Calculations on MgHg4Se5 (space group No. 160) with SCAN+rVV10 (remark: doubtful: it includes the strain energy of another functional's geometry) yield a formation energy per atom of -0.42 eV/atom.
Calculations on PbSiTeO6 (space group No. 149) with SevenNet-0 (machine-learned potential) yield an arithmetic mean of the Voigt and Reuss shear moduli of 47.04 GPa, a Hill Young's modulus EH of 122.9 GPa, an elastic stiffness constant C11 of 225.7 GPa, an elastic stiffness constant C12 of 96.63 GPa, an elastic stiffness constant C13 of 58.57 GPa and an elastic stiffness constant C33 of 126.0 GPa.